Simulation summary

crystal; space group; case; theory; vacuum work function [eV]
La4SnBi2; I-42d; (001) face, terminated by 2 La, with Sn beneath; r2SCAN+rVV10; 2.94
ZrAuIn; F-43m; (110) face, ZrAuIn-terminated, with ZrAuIn beneath; r2SCAN meta-GGA; 4.10
Y4PdGa12; Im-3m; (100) face, terminated by a half layer of Ga, with PdGa8 beneath; r2SCAN meta-GGA; 4.34
HoPt2Si; Pnma; (010) face, terminated by a half layer of Pt, with Pt beneath; r2SCAN meta-GGA; 4.56
SrGeO3; Pm-3m; (100) face, SrO-terminated, with GeO2 beneath; r2SCAN meta-GGA; 2.91
RhIr3; I4/mmm; (101) face, Rh-terminated, with Ir beneath; r2SCAN meta-GGA; 4.69
Sc3PdPt2In3; P-62m; (11-20) face, Sc-terminated, with PdPt2 beneath; r2SCAN meta-GGA; 3.90
LaMn7O12; Im-3; (100) face, LaMn3O4-terminated, with 2 O beneath; r2SCAN meta-GGA; 2.59